## β-RuP4, carbon-for-phosphorus substitution, Wyckoff 2i, x = 0.27, y = 0.43, z = 0.45, growth conditions giving the defect its lowest formation energy
r2SCAN with HSE06 band edges results
remark: further charges may be stable
defect formation energy E^f for a mid-gap Fermi level: 2.29 eV